DFT results

Within r2SCAN, ordered Ta$_{2.5}$Nb$_{0.5}$Ru$_{2}$ (No. 12) is found to have a Ta 5d orbital occupancy per atom of 3.9, an E$_{F}$-referenced center of mass of the occupied Ta 5d partial DOS of -3.21 eV, a Nb 4d orbital occupancy per atom of 4.1, an E$_{F}$-referenced center of mass of the occupied Nb 4d partial DOS of -3.18 eV, a Ru 4d orbital occupancy per atom of 7.3 and an E$_{F}$-referenced center of mass of the occupied Ru 4d partial DOS of -3.64 eV.

Sr$_{2}$Zn$_{4}$Ga$_{3}$Ge (No. 115) was studied in r2SCAN, where its Zn 3d orbital occupancy per atom equals 9.9, its E$_{F}$-referenced center of mass of the occupied Zn 3d partial DOS equals -7.46 eV, its Ga 4s orbital occupancy per atom equals 1.6, its E$_{F}$-referenced center of mass of the occupied Ga 4s partial DOS equals -6.19 eV, its Ga 4p orbital occupancy per atom equals 3.1 and its E$_{F}$-referenced center of mass of the occupied Ga 4p partial DOS equals -2.34 eV.

YIr2Ge4 (Pnma) was studied in r2SCAN, where its Ge 4p orbital occupancy per atom equals 2.6 and its E$_{F}$-referenced center of mass of the occupied Ge 4p partial DOS equals -4.10 eV.

Within r2SCAN, Ag$_{3}$Ga$_{3}$Sn (No. 194) is found to have a Sn 5s orbital occupancy per atom of 1.7, an E$_{F}$-referenced center of mass of the occupied Sn 5s partial DOS of -7.02 eV, a Sn 5p orbital occupancy per atom of 2.8 and an E$_{F}$-referenced center of mass of the occupied Sn 5p partial DOS of -2.94 eV.